Calculated properties

1. Ba2 Hf1 O6 V1 (I4/mmm, tetragonal): r2SCAN+U mh (∥ ab) 3.7 mₑ, c-axis hole effective mass 18 mₑ
2. O5 Ra3 V1 (I4/mcm, tetragonal): r2SCAN+U mh (∥ ab) 39 mₑ, c-axis hole effective mass 34 mₑ
3. Cl8 Ge2 Mg1 Sn1 (P-1, triclinic): r2SCAN+rVV10 hole eff. mass (11° from c) 0.91 mₑ, effective mass of holes at 15° to the ac-plane normal 1.7 mₑ, hole effective mass at 11° from the a axis 3.3 mₑ
4. 8H-SiC (P63mc, hexagonal): r2SCAN meta-GGA mh (∥ ab) 1.1 mₑ, c-axis hole effective mass 1.3 mₑ; vs experiment: SiC (4H, P63mc): hole mass = 1.75 m_e (along c); SiC (6H, P63mc): hole mass = 0.66 m_e (in the basal plane)
5. Cs2 Cu1 Mo1 S4 (Fddd, orthorhombic): r2SCAN+rVV10 b-axis hole mass mh,b 5.1 mₑ, c-axis hole effective mass 13 mₑ, hole effective mass along the a axis 14 mₑ
6. Bi2 Ni1 O6 Ru1 (P21/c, monoclinic): r2SCAN+U hole effective mass at 5° from the a axis 10 mₑ, b-axis hole mass mh,b 26 mₑ
7. Br6 Na1 Tl1 U1 (P-31c, trigonal): r2SCAN+U mh (∥ ab) 1.6 mₑ, c-axis hole effective mass 5.6 mₑ
8. Ni1 O3 Te1 (Pnma, orthorhombic): r2SCAN+U hole effective mass along the a axis 1.4 mₑ, b-axis hole mass mh,b 3.4 mₑ, c-axis hole effective mass 3.5 mₑ
9. Ruddlesden–Popper Cs2SnI2Cl2 (I4/mmm, tetragonal): r2SCAN+rVV10 mh (∥ ab) 0.18 mₑ
10. C17H11LaO11 (P-1): r2SCAN+rVV10 hole mass 18° off the ab-plane normal 6.8 mₑ, effective hole mass along a direction 15 degrees from the crystallographic b axis 28 mₑ, hole effective mass at 10 degrees from the direction perpendicular to the bc plane 36 mₑ
11. Eu1 H4 Mg1 (Cmc21, orthorhombic): r2SCAN meta-GGA hole effective mass along the a axis 2.9 mₑ, c-axis hole effective mass 5.4 mₑ, b-axis hole mass mh,b 24 mₑ
12. Pa1 Rb3 S4 (Cmmm, orthorhombic): r2SCAN+rVV10 c-axis hole effective mass 1.1 mₑ, b-axis hole mass mh,b 1.2 mₑ, hole effective mass along the a axis 1.8 mₑ
13. Mn1 Rb1 S3 Ti1 (P-1, triclinic): r2SCAN meta-GGA hole effective mass at 13° from the a axis 4.9 mₑ, hole mass 13° off the ab-plane normal 5.3 mₑ
14. C4H2CuN2O2 (C2/c, monoclinic): r2SCAN+rVV10 b-axis hole mass mh,b 9.4 mₑ, hole eff. mass (2° from c) 12 mₑ
15. F5 S1 V1 Zn1 (P-1, triclinic): r2SCAN+U hole effective mass along [110] 5.2 mₑ
16. C19H15N3OS (P21, monoclinic): r2SCAN+rVV10 hole eff. mass (18° from c) 6.7 mₑ, b-axis hole mass mh,b 17 mₑ, hole effective mass at 18 degrees from the direction perpendicular to the bc plane 24 mₑ
17. Cl6 Hg1 Rb1 Tl1 (P312, trigonal): r2SCAN+rVV10 mh (∥ ab) 8.0 mₑ, c-axis hole effective mass 24 mₑ
18. Ba1 Br1 Fe1 O2 (C2/m, monoclinic): r2SCAN+U b-axis hole mass mh,b 3.1 mₑ, hole effective mass along the a axis 39 mₑ
19. Bi5 O9 Sr1 (P1, triclinic): r2SCAN+rVV10 hole effective mass at 14 degrees from the direction perpendicular to the bc plane 3.0 mₑ, effective hole mass along a direction 36 degrees from the crystallographic b axis 11 mₑ, hole mass 33° off the ab-plane normal 27 mₑ
20. Cs2SrH2F2 (I4/mmm): r2SCAN+rVV10 mh (∥ ab) 1.2 mₑ, c-axis hole effective mass 48 mₑ
21. La1 O6 Ru1 Sr2 (C2/m, monoclinic): r2SCAN meta-GGA hole effective mass at 14 degrees from the direction perpendicular to the bc plane 2.7 mₑ, b-axis hole mass mh,b 6.6 mₑ, hole eff. mass (14° from c) 7.2 mₑ
22. C2H3K2O5P (P21/c, monoclinic): r2SCAN+rVV10 b-axis hole mass mh,b 30 mₑ
23. ordered Sr3Sb1.5P0.5 (P21/c, monoclinic): r2SCAN+rVV10 hole eff. mass (7° from c) 1.2 mₑ, b-axis hole mass mh,b 2.9 mₑ, hole effective mass at 7 degrees from the direction perpendicular to the bc plane 4.3 mₑ
24. Br6 Li1 Na5 (C2/m, monoclinic): r2SCAN+rVV10 hole effective mass along a direction 14° from [101] 2.1 mₑ, hole effective mass along a direction 14° from [10−1] 2.3 mₑ, b-axis hole mass mh,b 2.5 mₑ
25. O2 Te1 (P-1, triclinic): r2SCAN meta-GGA hole effective mass along a direction 11° from [1−11] 2.1 mₑ, hole effective mass along a direction 23° from [011] 3.4 mₑ, hole effective mass along a direction 21° from [11−1] 7.4 mₑ
26. O19 Rb2 Si8 Zn2 (C2, monoclinic): r2SCAN meta-GGA b-axis hole mass mh,b 3.8 mₑ, hole effective mass along the a axis 33 mₑ
27. Cr1 Li9 N5 (P-1, triclinic): r2SCAN meta-GGA effective hole mass along a direction 6 degrees from the crystallographic b axis 2.7 mₑ, hole eff. mass (6° from c) 19 mₑ
28. Mn1 O4 Sn1 (I41md, tetragonal): r2SCAN+U mh (∥ ab) 1.6 mₑ, c-axis hole effective mass 1.9 mₑ
29. Cl4 Li1 Pb1 Tl1 (P21/m, monoclinic): r2SCAN+rVV10 hole eff. mass (9° from c) 1.3 mₑ, hole effective mass at 9 degrees from the direction perpendicular to the bc plane 2.6 mₑ, b-axis hole mass mh,b 3.1 mₑ
30. K2 Na1 Sb1 (P63/mmc, hexagonal): r2SCAN+rVV10 mh (∥ ab) 1.4 mₑ, c-axis hole effective mass 5.2 mₑ
31. Ga2 I8 Sr1 (C2/m, monoclinic): r2SCAN+rVV10 hole effective mass along a direction 10° from [101] 2.3 mₑ, hole effective mass along a direction 26° from [10−1] 3.8 mₑ, b-axis hole mass mh,b 6.7 mₑ
32. Br8 Cs3 Hg2 Tl1 (P-3m1, trigonal): r2SCAN+rVV10 mh (∥ ab) 1.1 mₑ, c-axis hole effective mass 2.9 mₑ